With DFT (r2SCAN), we obtain for Ni₃Al₂Si (P-3m1) a volume of 11 A^3/atom.

Calculations on Na₉Ba₁₀AgTe₁₀F₁₀ (P-4) with r²SCAN+rVV10 yield a ρ of 4.89 g/cm^3, an E_hull (compound itself excluded from the hull) of 14 meV atom⁻¹ and an E_coh of 4.24 eV/atom.